Simulation summary

first transition state in the aqueous oxidation of the Si-Ge bond of SiH2(OH)-GeH3 (a cluster model of SiGe) by H2O2 with F⁻, 3 further explicit waters, etchant at 1 mol/L, its parts already together, multistep oxidation; at this point: Si-O forms and H transfer by B3LYP-D4/C-PCM -> d(Si–Ge) for the bond to the leaving group 2.407 angstrom, magnitude of the unstable-mode frequency 73 cm⁻¹, interatomic distance r(Si-O) for the developing bond 2.117 angstrom, entering group–reaction centre–leaving group angle 84 degrees
the aqueous cleavage of the Si-N bond of Si(SiH3)2(NH2)-NHSiH3 (a cluster model of silicon-rich nitride) by water (helped by H3PO4), 3 further explicit waters, etchant at 1 mol/L, associative path by ωB97M-V/C-PCM//B3LYP-D4 (remark: this method missed its lab check) -> G_rel of the reactant complex (RC) at 25 °C, with the infinitely separated reactants set to zero 9.8 kJ mol⁻¹, Gibbs energy change from the separated reactants to the first intermediate (adduct) at 25 °C -2.9 kJ mol⁻¹, Gibbs free energy of the second transition state (H transfer) relative to the separated reactants at 25 °C 10.6 kJ mol⁻¹, Gibbs free energy change from the separated reactants to the second intermediate, an adduct, at 25 °C -14.2 kJ mol⁻¹, ΔG(isolated reactants → TS3) at 25 °C with the Si-O bond forming in TS3 18.4 kJ mol⁻¹, Gibbs energy ΔG at 25 °C of the third intermediate (an adduct) referenced to infinitely separated reactants 15.5 kJ mol⁻¹
amorphous indium-gallium oxide (1:5 In:Ga), Ga atom (bonded to 4 O; 3.34 Å from the defect) at an O vacancy (charge 0; the missing O was bonded to 1 In and 2 Ga; nearest metals Ga at 1.3 Å, Ga at 1.4 Å, In at 2.6 Å, Ga at 3.3 Å and In at 3.7 Å) by DFT-r2SCAN (remark: not checked against measurements; a learned potential made the glass; with the core hole its sign may differ) -> initial-state Ga 1s core-level binding energy shift relative to the Ga average in the defect-free film 0.09 eV, initial-state Ga 1s core-level binding energy shift relative to the same atom in the defect-free structure -0.01 eV
wet-etch step in which HCl in water breaks the Nb-O bond of the Nb2O5 cluster model NbO(OH)2-ONbO(OH)2, explicit solvation by 3 extra waters, 1 molar etchant in preassociated form, bond from metal to entering group formed first by ωB97M-V/SMD//B3LYP-D4 (remark: this method missed its lab check; the change with temperature is unreliable; the metal has fewer neighbors than in many solids, so may react far more easily than its film; the metal may hold too few waters; ωB97M-V's barriers on metals are below measured ones; forms with a further bridge, which can be much lower, were left out) -> maximum Gibbs energy rise from the reactants or any minimum to a later transition state at 80 °C 38.6 kJ mol⁻¹, log10 of the Eyring rate constant per bond (s⁻¹) at 80 °C and 1 M preassociated etchant 7.2
Cl2 on clean GaAs(110), molecular adsorption, coverage 0.74 nm⁻² by r2SCAN+rVV10 (remark: at best metastable, as a reacted form is lower in r2SCAN+rVV10) -> closest bonding distance of adsorbate Cl to surface Ga 2.35 angstrom, largest change in Cl–Cl bond distance upon adsorption 0.292 angstrom
water-induced Si–Si bond scission in the Si(SiH3)(OH)2-SiH3 cluster model of silicon in aqueous solution, direct pathway with no adduct intermediate, in pure water, 4 extra water molecules treated explicitly by ωB97M-V/C-PCM//B3LYP-D4 (remark: this method missed its lab check; in ωB97M-V/SMD it lies below a neighboring minimum, so is no barrier from that side) -> Gibbs free energy of the second transition state (H transfer) relative to the separated reactants at 25 °C 77.5 kJ mol⁻¹
the reaction MoCl4* + Si* → MoCl3* + SiCl* on Si-terminated tetragonal MoSi2(112) precovered with 16.9 Si per nm², 1.24 nm² cell by rev-vdW-DF2 (remark: the layer has a lower arrangement that the search missed; the surface itself rearranges; the layer rearranges into a lower form than its reference) -> molybdenum-chlorine distance in the activated complex (bond being broken) 2.60 angstrom, Cl-Si bond length in the transition state (forming bond) 2.75 angstrom, magnitude of the imaginary frequency at the transition state in the rigid-slab approximation 85 cm⁻¹, net adsorbate charge at the transition state from Bader analysis -0.86 e, ΔZPE‡ (forward) -0.02 eV
amorphous InGaZnO4, Zn atom (bonded to 4 O; 3.58 Å from the defect) at an O vacancy with one H 2.1 Å away (charge -1; as H on metal; the missing O was bonded to 1 Ga and 2 Zn; the metals nearest to the vacant site are Zn at 1.4 Å, Ga at 1.6 Å, Zn at 2.8 Å, Zn at 3.4 Å and Zn at 3.6 Å) by DFT-r2SCAN (remark: not checked against measurements; a learned potential made the glass; metals trap two of the electrons, and in HSE06 such forms are almost never as stable as charge +1; without the cell's charged background, about 0.2 eV higher per unit of positive charge; with the core hole its sign may differ) -> initial-state Zn 1s core-level binding energy shift relative to the Zn average in the defect-free film 0.40 eV, initial-state Zn 1s core-level binding energy shift relative to the same atom in the defect-free structure -0.05 eV
adsorbed Ni(CH2CHCH2)2 on Al-terminated NiAl(100) by rev-vdW-DF2 -> shortest interfacial Ni–Al bond, adsorbate Ni to surface Al 2.35 angstrom, nearest-neighbor distance from adsorbate Ni to surface Ni 2.71 angstrom, shortest interfacial C–Al bond, adsorbate C to surface Al 2.03 angstrom, longest intra-adsorbate Ni-C bond length 2.20 angstrom, longest carbon-carbon bond length in the adsorbate 1.55 angstrom
Mn at the coincidence interface of Cu(111) with two sheets of 2H-MoS2, substitutional solute on the Cu sublattice at 3.1 Å from the interfacial plane, 1.04 nm² per solute, 19:12 supercell matching, rotation 6.6°, in-plane strain in MoS2 of -0.2% and -0.2% by r2SCAN+rVV10 (remark: not checked against measurements; an idealized interface, with no sites tried inside the MoS2) -> solute segregation energy, referenced to a substitutional site in bulk Cu (negative values favour segregation) -0.05 eV
β-silicon carbide, Va(C), total magnetic moment 1 μB for q = +1 and 0 μB for q = 0 by DFT-HSE06 (remark: such values missed their lab check) -> emission bandwidth at 0 K for hole capture by a center of charge 0 0.43 eV
Na on Zr's site in amorphous Zr41Si11N48, mean over sites by DFT-r2SCAN (remark: a learned potential made the glass) -> Q_B(Na) 0.82 e, Bader atomic volume of Na 7.7 Å3, μ(Na) 0 Bohr magnetons, minimum interatomic distance to Na 2.32 angstrom